Computed values

We ran RPBE//rev-vdW-DF2 on the reaction Si2H6* + F* -> SiH3SiH2* + HF* on silicon-terminated TaSi2(10-12) precovered with 15.7 F/nm² (1.53 nm² cell) (remark: the layer has a lower arrangement that the search missed; the surface itself rearranges; the layer rearranges into a lower form than its reference; the search may have missed a lower arrangement of the layer; may include a further rebuilding of the surface; it binds differently on the clean surface) and found that its energy of the transition state less that on the clean surface, both relative to the gas is 1.19 eV.
When the reaction CH3CH2I* → CH2CH2I* + H* on Ru(0001) precovered with 3.1 Me-amd per nm² (1.59 nm² cell, Me-amd: N,N'-dimethylacetamidinate) is calculated with optB88-vdW//rev-vdW-DF2 (remark: the same calculation in rev-vdW-DF2 missed its lab check on clean surfaces' barriers; only an estimate, as no saddle converged; a reactant or product has no intact minimum; the clean surface's cell may differ in width; the clean surface's value is doubtful; further bonds break past the saddle), the energy of the transition state less that on the clean surface, both relative to the gas is 1.54 eV.
When surface Co(CO)4 splitting into Co(CO)3 and CO, all adsorbed, on Co/Si-terminated CoSi(100) precovered with 3.4 CO per nm² (1.17 nm² cell) is calculated with optB88-vdW//rev-vdW-DF2 (remark: the same calculation in rev-vdW-DF2 missed its lab check on clean surfaces' barriers; only an estimate, as no saddle converged; the clean surface's value is doubtful; the top lies below the separated reactants or products), the energy of the transition state less that on the clean surface, both relative to the gas is 0.06 eV.
We ran optB88-vdW//rev-vdW-DF2 on the reaction Mo(PhEt)2* → Mo(PhEt)* + PhEt* on Mo(321) precovered with 7.8 H per nm² (1.67 nm² cell, PhEt: ethylbenzene) (remark: the same calculation in rev-vdW-DF2 missed its lab check on clean surfaces' barriers; DFT didn't follow the whole path) and found that its energy of the transition state less that on the clean surface, both relative to the gas is 1.01 eV.